Calculated properties

formula & symmetry & case & theory & remark & substitutional energy [eV] \\
\hline
La3MnGaSe7 & P63 & Cl substituting for Se (site 2 of 3), 1 in 28 & r2SCAN+rVV10 & not the ground state; doubtful: it includes the strain energy of another functional's geometry & 0.06 \\
FeAl6Ge2 & P31m & As substituting for Ge, 1 in 12 & HSE & - & -0.46 \\
Co3 Si1 & No. 194 & Re$_{\mathrm{Co}}$ defect, 1 out of 18 & PET-OMat-S (machine-learned potential) & - & 0.69 \\
sulphur trioxide (SO$_{3}$) & No. 14 & Nb$_{\mathrm{S}}$ defect, 1 out of 8 & rVV10 & - & -3.49 \\
WMo4S8Se2 & Cm & Br substituting for S (site 4 of 8), 1 in 24 & HSE & doubtful: it includes the strain energy of another functional's geometry & 1.71 \\
Co6 Nb1 Pt3 Ti2 & No. 6 & Cu$_{\mathrm{Pt}}$ defect (next to 8 Co, 2 Nb and 2 Ti), 1 out of 6 & HSE & doubtful: it includes the strain energy of another functional's geometry & -5.33 \\
As1 Pd2 Sn1 Sr1 & No. 67 & Pb$_{\mathrm{As}}$ defect, 1 out of 6 & HSE & - & 0.68 \\
Cd5 S4 Se2 Zn1 & No. 25 & Al$_{\mathrm{Cd}}$ defect (next to 2 S and 2 Se), 1 out of 20 & r²SCAN & - & 0.14 \\
B1 Cl12 Sc7 & No. 148 & Mg$_{\mathrm{Sc}}$ defect (next to 6 Cl), 1 out of 14 & GGA-PBEsol & - & 0.30 \\
Ba2LaTaO6 & R-3 & N substituting for O, 1 in 18 & SevenNet-l3i5 (machine-learned potential) & - & 5.01 \\
Ag3Cu3P2S8 & P1 & Hg substituting for Cu (site 2 of 3), 1 in 6 & HSE & - & 1.93 \\
Si1 W2 & No. 70 & Ga$_{\mathrm{Si}}$ defect, 1 out of 12 & r2SCAN+SOC & doubtful: it includes the strain energy of another functional's geometry & 1.20 \\
Y5Ge3O & P63/mcm & La substituting for Y (8-fold site), 1 in 20 & r²SCAN & - & 0.62 \\
Mo1 O2 Rb2 S2 & No. 15 & W$_{\mathrm{Mo}}$ defect, 1 out of 4 & HSE & doubtful: two programs disagree under PBEsol & -0.47 \\
In4 Mg1 Pt1 & No. 140 & Al$_{\mathrm{Pt}}$ defect, 1 out of 4 & MACE-MPA-0 (machine-learned potential) & - & 2.12 \\
Ti3InS6 & R-3 & Sc substituting for In, 1 in 4 & HSE & - & -1.88 \\
Mo1 Ni2 Si3 & No. 160 & W$_{\mathrm{Mo}}$ defect, 1 out of 4 & GGA-PBEsol & - & 0.39 \\
Mn1 Ti1 W2 & No. 216 & Fe$_{\mathrm{Mn}}$ defect, 1 out of 8 & GGA-PBEsol & - & 0.07 \\
niobium gallium carbide MAX phase & No. 194 & Zn$_{\mathrm{Ga}}$ defect, 1 out of 8 & HSE & - & 0.64 \\
Al1 Cu1 Ti1 & No. 38 & Ag$_{\mathrm{Cu}}$ defect (site 2 of 3), 1 out of 12 & optPBE-vdW & doubtful: it includes the strain energy of another functional's geometry & 0.69 \\
In3B3P5As & P3m1 & Si substituting for B (next to 3 As and 1 P), 1 in 9 & AM05 & doubtful: it includes the strain energy of another functional's geometry & -0.39 \\
Sb4 Te7 Y1 & No. 164 & Bi$_{\mathrm{Sb}}$ defect (3-fold site), 1 out of 12 & rVV10 & - & -0.23 \\
Rb3MgH5 & I4/mcm & K substituting for Rb (8-fold site), 1 in 12 & r²SCAN & - & 0.00 \\
Heusler TiCu$_{2}$Al & - & Re$_{\mathrm{Ti}}$ defect, 1 out of 8 & LDA & doubtful: it includes the strain energy of another functional's geometry & 2.75 \\
K2NiF4-type Ba$_{2}$ZrO$_{4}$ & - & Pb$_{\mathrm{Zr}}$ defect, 1 out of 5 & r2SCAN+rVV10 & - & 8.08 \\
In4Al4P7As & Pm & Ga substituting for In (site 3 of 4), 1 in 8 & MACE-MPA-0 (machine-learned potential) & - & -0.37 \\
Cr1 Ge2 Ti2 & No. 127 & W$_{\mathrm{Ti}}$ defect, 1 out of 12 & TM & doubtful: it includes the strain energy of another functional's geometry & 1.83 \\
K2 Pb1 Se4 Sn2 & No. 12 & Sb$_{\mathrm{Sn}}$ defect, 1 out of 12 & r²SCAN & doubtful & 1.16 \\
HfPt4In & P21/m & Co substituting for Pt (next to 3 Hf, 1 In and 8 Pt), 1 in 16 & r²SCAN & - & 1.04 \\
Mg3HgS4 & Pmn21 & Ag substituting for Mg (site 2 of 2), 1 in 12 & HSE & doubtful: it includes the strain energy of another functional's geometry & 4.20 \\
Ca1 Zn11 & No. 141 & Cd$_{\mathrm{Zn}}$ defect (site 1 of 3), 1 out of 22 & LDA & doubtful: it includes the strain energy of another functional's geometry & 0.07 \\
Ba2 Nb5 O9 & No. 123 & Sc$_{\mathrm{Nb}}$ defect (5-fold site), 1 out of 10 & GGA-PBEsol & - & -1.91 \\